Formula	Space group	Method	Hubbard-I promotion energy of an f electron into empty conduction states [eV]
orthorhombic Sm7Cd6Si2	No. 65	DFT-PBEsol	5.3
Ba2EuTaO6	I4/m	DFT-PBEsol	7.2
CeNiGeN	P4/nmm	DFT-PBEsol	1.8
cubic Rb2KHoF6	No. 225	DFT-PBEsol	8.2
tetragonal Sr2Eu2Sb2O	No. 139	DFT-PBEsol	1.2
monoclinic EuSi(PO4)2	No. 12	DFT-PBEsol	3.7
rhombohedral Gd2Ir3Ga	No. 166	DFT-PBEsol	7.3
orthorhombic Ce2Au2ZnGe	No. 26	DFT-PBEsol	1.8
trigonal EuB2O3F2	No. 157	DFT-PBEsol	4.2
monoclinic Sm2Mo2C3	No. 12	DFT-PBEsol	4.9
M'-EuTaO4	-	DFT-PBEsol	8.4
SmGaGe	I41md	DFT-PBEsol	5.9
tetragonal YbVO4	No. 141	DFT-PBEsol	7.1
trigonal EuGeTaO6	No. 149	DFT-PBEsol	8.3